| Formula | Space group | Case | Functional | Work function [eV] | experiment |
|---|---|---|---|---|---|
| LaPd2Ge2 | I4/mmm | (001) surface, ending in La over Ge | r²SCAN | 2.26 | - |
| 6H-SiC (10-10) surface | P6<sub>3</sub>mc | terminated by a half-occupied layer of SiC, with SiC beneath | r²SCAN | 4.70 | SiC (6H, P63mc): work function = 4.7 eV (300 K, n-type) |
| Ti<sub>2</sub>Pt<sub>2</sub>AlSb (001) surface | I-42d | Ti<sub>2</sub>AlSb-terminated, with 2 Pt beneath | r²SCAN | 3.85 | - |
| Ba<sub>2</sub>CaReO<sub>6</sub> (100) surface | P-1 | Ca-terminated, with BaO<sub>2</sub> beneath | r²SCAN | 2.42 | - |
| Y<sub>4</sub>AuAl<sub>12</sub> (110) surface | Im-3m | terminated by a half-occupied layer of Al, with 2 Al and Y<sub>2</sub>Al<sub>2</sub> beneath | r²SCAN | 4.11 | - |
| Hf<sub>2</sub>Al<sub>3</sub> (010) surface | Fdd2 | Al-terminated, with Hf beneath | r²SCAN | 4.41 | - |
| half-Heusler NbFeSb (110) surface | - | NbFeSb-terminated, with NbFeSb beneath | r²SCAN | 4.12 | - |
| Ag<sub>6</sub>SbF<sub>12</sub> (10-11) surface | R-3 | AgF-terminated, with Ag beneath | r²SCAN | 6.34 | - |